Task: estimate the r2SCAN meta-GGA result for tetragonal Mg-Cu-Ga compound Mg4CuGa (I422, #97) (at 6 GPa).
Answer: N(E) within ~0.2 eV of E_F 0.330 states/eV per atom